First-principles data

F migration (inward) at PtSi(011) (Si termination) (axes b < a < c, the most weakly bound atom of an adsorbed layer of 5.1 F atoms/nm² (4 per cell), with the others left on the surface, from its most stable site on the surface to that up to 2.37 Å deep) was studied in rev-vdW-DF2 (remark: not checked against measurements; the saddle leads to a state with a displaced host atom), where its overall activation barrier E$_a$ (not ZPE-corrected) equals 4.85 eV, its ZPE correction to the activation energy equals 0 eV and its frequency factor at 300 °C equals 8.6e+11 s⁻¹.

Within RPBE on r²SCAN geometries, Os migration by the vacancy mechanism in ScAl (Pm-3m) (on Al's site, paired with a vacancy of Al) (remark: not checked against measurements; activation energies built on it missed their lab check) is found to have a migration barrier in all three dimensions of 2.65 eV and a highest transition-state energy among the impurity hops, referenced to the ground-state impurity–vacancy complex of 2.65 eV.

Within rev-vdW-DF2, Al(CH$_3$CH(CH$_2$)CH$_3$)(CH$_2$CHCH$_2$)* decomposition to Al(CH$_3$CH(CH$_2$)CH$_3$)* and CH$_2$CHCH$_2$* on aluminum-terminated Ni$_2$Al$_3$(10$\bar{1}$1) (remark: this method missed its lab check; the saddle has no imaginary mode on a rigid slab; the barrier may be too low, as DFT didn't follow the whole path) is found to have an activation barrier relative to the adsorbed reactant of 0.10 eV.

Within LDA + Kubo-Greenwood on PBEsol geometries, W$_{60}$Si$_{15}$C$_{25}$ with an amorphous structure (melt-quenched, atoms at rest) (remark: the same calculation in r2SCAN missed its lab check on glasses; a learned potential made the glass) is found to have a residual resistivity ρ$_0$ of 160 uOhm cm.

gaseous W(OOH)Br4 was studied in ωB97M-V//ωB97X-D3(BJ), where its multiplicity of the electronic ground state equals 2.

An O atom (bonded to 1 Ga and 2 Zn; 2.69 Å from the defect) at an O vacancy holding one H (charge -1; as H on metal; the missing O was bonded to 2 Ga and 1 Zn; nearest metals Ga at 1.4 Å, Ga at 2.0 Å, Zn at 2.0 Å, Ga at 3.3 Å and Ga at 3.5 Å) in gallium zinc oxide (amorphous, 1 Ga per 1 Zn) was studied in r²SCAN (remark: such values missed their lab check; a learned potential made the glass; metals trap two of the electrons; includes a lasting rearrangement of the glass), where its ¹⁷O quadrupolar coupling constant C_Q equals 4.71 MHz and its electric field gradient asymmetry parameter equals 0.83.

Within rev-vdW-DF2//r²SCAN+rVV10, the etch step *PH2 + *PH → *P + PH3(g) (PH3 forming from PH2 and a neighbouring PH; once the site has reacted with 3 HBr) on bare InP(110) (1.47 nm² cell) (remark: not checked against measurements; a higher saddle may lie on the way; the initial surface may have a lower form; the reference surface relaxed to a lower form; the saddle covers only a later part of the step; the saddle covers only part of the step) is found to have a reverse activation barrier relative to the adsorbed products of 0.26 eV.

An O atom (bonded to 3 Ga; 2.80 Å from the defect) at an O vacancy (charge +2; the missing O was bonded to 3 Ga; nearest metals Ga at 2.1 Å, Ga at 2.2 Å, Ga at 3.0 Å, Ga at 3.1 Å and Ga at 3.3 Å) in amorphous form of Ga$_2$O$_3$ was studied in LAK on r²SCAN geometries (remark: such values missed their lab check; a learned potential made the glass), where its ¹⁷O quadrupolar coupling constant C_Q equals 6.21 MHz.